anatase TiO2 with 2 Al for Ti and 1 O vacancy in 16 formula units, one quasi-random cell, stress-free, space group P1 | r²SCAN+rVV10 (remark: not checked against measurements) | smallest of the lattice parameters a, b and c: 3.739 angstrom | middle value of the three lattice constants: 3.772 angstrom | length of the longest cell axis: 9.539 angstrom | formula-unit volume: 33.63 Å^3 | max. displacement from ideal site: 0.34 angstrom